Calculated properties

Compound	Symmetry	Case	experiment	Method	Remark	Electron affinity [eV]
rhombohedral bismuth(0001) surface	-	t_film = 3.9 Å	-	PBE	-	4.1
Sn₂SSe₃	#11	two-dimensional structure, 3 monolayers	-	rev-vdW-DF2	doubtful	5.6
AlGa₄P₂As₃(11-20) surface	#160	t_film = 7.8 Å	-	AM05	-	4.1
SnSSe	P2/m	sheet, 2 layers	-	r²SCAN+D3(BJ)	-	5.3
titanium orthosilicate(100) surface	#65	t_film = 9.4 Å	-	PBEsol	-	6.9
tetragonal hafnium dioxide(100) surface	-	t_film = 3.6 Å	HfO2 (phase not stated): electron affinity = 2.7 eV	LDA	-	2.7
molybdenum diselenide	-	two-dimensional structure	-	LDA	-	3.9
Cd2PbBr6	-	sheet	-	PBEsol	-	3.5
Zn3O2S	Imm2	(100) surface, 3.5 Å film	-	PBE	-	3.7
CuPt-ordered AlGaAs₂(11-20) surface	-	t_film = 4.0 Å	-	HSE06@PBE	-	3.4
W3S4Se2	Cm	sheet, 2 layers	-	RPBE	doubtful	4.4
BaGa2As2	P21/c	(010) surface, 20.2 Å film	-	PBE0@PBE	-	3.1
scandium(III) oxide(0001) surface	#167	t_film = 7.2 Å	-	r2SCAN	-	3.4
PtAsBr	#156	two-dimensional structure, 4 monolayers	-	PBE+D3(BJ)	doubtful	4.1
diarsenic trisulfide	#2	two-dimensional structure, 2 monolayers	-	HSE06@PBE	-	3.3
InSbTe3	-	sheet	-	LDA	doubtful	5.1
CdHgSe2	P3m1	(11-20) surface, 6.5 Å film	-	PBEsol	-	4.3
WMoSe4	Pmma	sheet, 2 layers	-	PBE0@PBE	-	3.2
TaLaBa₂O₆(010) surface	#12	t_film = 9.1 Å	-	PBE	-	2.4
Mo₂S₃Se	-	two-dimensional structure	-	r²SCAN+SOC	-	4.3
4H-tin(IV) sulfide	#186	two-dimensional structure, 4 monolayers	SnS2 (P-3m1): electron affinity = 4.2 eV	r²SCAN+rVV10	-	5.4
bismuth telluride iodide	#156	two-dimensional structure, 2 monolayers	-	PBE+D4	doubtful	3.8
NiLuP(110) surface	#216	t_film = 8.2 Å	-	HSE06	doubtful: the step to a band edge, which was taken from another method's bands, may not hold here	2.8
In₃PAsSb(11-20) surface	#156	t_film = 4.4 Å	-	PBEsol	-	3.6